DFT results

According to HSE06 + spin-orbit coupling, p-type transport in Ga4GeSb2Te (space group I-42m) has a Seebeck coefficient (1e+18 cm⁻³ doping, 900 K) of 406 μV/K, a Seebeck coefficient (1e+19 cm⁻³ doping, 900 K) of 369 μV/K, a Seebeck coefficient (1e+20 cm⁻³ doping, 900 K) of 193 μV/K and a Seebeck coefficient (1e+21 cm⁻³ doping, 900 K) of 79 μV/K.
At the HSE06 + spin-orbit coupling level, electron transport in CdC2H3PO3·H2O (space group Pmn21) shows a Seebeck coefficient (1e+18 cm⁻³ doping, 900 K) of -721 μV/K, a Seebeck coefficient (1e+19 cm⁻³ doping, 900 K) of -523 μV/K, a Seebeck coefficient (1e+20 cm⁻³ doping, 900 K) of -330 μV/K and a Seebeck coefficient (1e+21 cm⁻³ doping, 900 K) of -161 μV/K.
At the r²SCAN + spin-orbit coupling level, electrons in BaSr2Sb2 (space group P-3m1) shows a Seebeck coefficient (1e+18 cm⁻³ doping, 900 K) of -690 μV/K, a Seebeck coefficient (1e+19 cm⁻³ doping, 900 K) of -494 μV/K, a Seebeck coefficient (1e+20 cm⁻³ doping, 900 K) of -299 μV/K and a Seebeck coefficient (1e+21 cm⁻³ doping, 900 K) of -123 μV/K.
According to r²SCAN + spin-orbit coupling, electron transport in BaLa2ZnS5 (space group I4/mcm) has a Seebeck coefficient (1e+18 cm⁻³ doping, 900 K) of -584 μV/K, a Seebeck coefficient (1e+19 cm⁻³ doping, 900 K) of -387 μV/K, a Seebeck coefficient (1e+20 cm⁻³ doping, 900 K) of -201 μV/K and a Seebeck coefficient (1e+21 cm⁻³ doping, 900 K) of -53 μV/K.